Simulation summary

HSE06 gives Sb at the Ge position (SbGe) (4-fold site) in Ti2IrGe2 (C2/m) (sublattice concentration 1/12) an electronic density of states near the Fermi level (within about 0.4 eV) of 0.415 states/eV per atom. LDA predicts that the neutral Te vacancy (VTe) in Ti2Te (I4/mmm) (27-atom supercell) has an electronic density of states near the Fermi level (within about 0.4 eV) of 1.127 states/eV per atom. HSE06@PBE gives a sheet of CdCl2-type CdBr2 (R-3m) (2 layers) a calculated energy band gap of 4.18 eV. Experiment gives bulk CdBr2 (R-3m) a band gap of 4.5 eV. r²SCAN gives the (11-20) facet of Cs4ZnAs2 (R-3m) (9.2 Å thick layer) a specific surface energy of 0.26 J/m^2. PBEsol predicts that a neutral Cu vacancy in Ti5Cu2Al3 (P-1) (30-atom cell) has an electronic density of states near the Fermi level (within about 0.4 eV) of 0.962 states/eV per atom. r²SCAN predicts that the (110) surface of CrRu5Al4 (P4/mmm) (4.2 Å film) (remark: doubtful) has a work function φ of 4.59 eV. PBEsol gives Y4PdZn2Al (R-3m) an enthalpy of formation of -0.51 eV per atom. r²SCAN+SOC gives BaPdZn2 (R3m) (remark: doubtful: it includes the strain energy of another functional's geometry) an enthalpy of formation of -0.46 eV per atom. PBEsol predicts that Co8In (I4/mmm) (remark: without LO-TO splitting) has a highest Γ-point phonon frequency of 301 cm-1. B1WC predicts that Pb4SeTe3 (Cmmm) has a calculated energy band gap of 1.05 eV. SOGGA gives a neutral Ca vacancy in Ca2Rh3As (R-3m) (24-atom cell, from the pure elements) (remark: doubtful: it includes the strain energy of another functional's geometry) an energy of formation of 2.73 eV. PET-OMAD-S (machine-learned potential) gives neutral H in an interstitial position (H_{i}) in palladium monotelluride (R-3m) (in the tellurium-rich limit, using a cell of 28 atoms) (remark: doubtful: it includes the strain energy of another functional's geometry) an energy of formation of 0.62 eV. r²SCAN gives the (1 0 0) facet of Hf5TiN5 (C2/m) (14.1 Å thick layer) a work function φ of 3.31 eV. r²SCAN predicts that Si at the Al position (SiAl) in Hf4AlGe7 (C2) (sublattice concentration 1/4) has a substitution energy E_sub of 0.22 eV. PBEsol predicts that the (0 1 0) facet of ordered InAs0.4Sb0.6 (Cm) (9.0 Å thick layer) has a specific surface energy of 0.44 J/m^2. SOGGA gives a (10-10) slab of MgSc2SnO6 (~9 Å thick, indexed on the ordered crystal's axes, outermost Sc replaced by In) a valence band maximum below the vacuum level of 5.82 eV. HSE06 predicts that ScAgSe2 (R3m) has a calculated widest gap in the density of states around E_F of 1.734 eV and a calculated energy gap between occupied and unoccupied states of 1.734 eV. HSE06 predicts that a (0001) slab of CoCu4 (film thickness ~10 Å, {111}-oriented with respect to the parent cubic axes, Ru in place of the outermost Cu) has a calculated energy band gap of 0.00 eV. PBEsol gives Hf3SiO8 (Immm) a directionally averaged hole effective mass (harmonic mean) of 1.712 m0 and an energy of mixing ΔE_mix (reference states: HfO2 and SiO2, both in space group P42/mnm) of 100.6 meV/atom. optB86b-vdW gives Bi substituting for S (next to 6 Pb) in Pb3Sn2S2Se3 (R3m) (1 in 8) (remark: doubtful: it includes the strain energy of another functional's geometry) a substitution energy E_sub of 2.23 eV. rVV10 gives Sb at the Pt position (SbPt) in ZrPtS3Te (P3m1) (sublattice concentration 1/4) an electronic density of states near the Fermi level (within about 0.4 eV) of 0.333 states/eV per atom. r²SCAN+SOC gives the (001) surface of Hf2BN (Cmcm) (9.5 Å film) (remark: doubtful: it includes the strain energy of another functional's geometry) a specific surface energy of 2.72 J/m^2. rVV10 gives ZrTeS4 (P2/m) a V/N of 24.3 Å^3/atom. r²SCAN predicts that Pb at the Sb position (PbSb) (site 1 of 2) in Sc8BiSb5 (I-4) (sublattice concentration 1/10) has a substitution energy E_sub of 1.00 eV.